Computed values

According to r2SCAN with spin–orbit coupling, C13H7Cl3O3 (P-1, no. 2) has a r2SCAN gap with the coupling of 2.46 eV.
According to DFT (r2SCAN), Ir6FeW (P4/mmm, no. 123) has a magnetic moment of 0.0 μB/atom.
At the DFT (r2SCAN) level, Rh5TiMg4 (P4/mmm, no. 123) shows an interband ε2 (0.5 eV) of 69, an interband ε2 (0.75 eV) of 44, an interband ε2 (1 eV) of 29, an interband ε2 (1.25 eV) of 18, an interband ε2 (1.5 eV) of 16 and an interband ε2 (2 eV) of 14.
According to DFT (r2SCAN), RuAgZn2 (P4/mmm) has an interband ε2 (3 eV) of 18 and an interband ε2 (5 eV) of 5.8.
According to DFT (r2SCAN), IrPd5Al6 (Immm) has an elastic constant (C44) of 96.7 GPa, an elastic constant (C55) of 14.0 GPa and an elastic constant (C66) of 95.3 GPa.
According to DFT (r2SCAN), IrTa4 (I4/m, no. 87) has a volume of 17 Å³/atom.
At the r2SCAN+rVV10 level, C11H8Br2 (P-1) shows an energy above hull of 139 meV/atom, a cohesive energy of 5.07 eV/atom and a density of 2.12 g/cm³.
According to DFT (r2SCAN), Co2CaAs2 (P4/nmm, no. 129) has a magnetic moment of 0.0 μB/atom.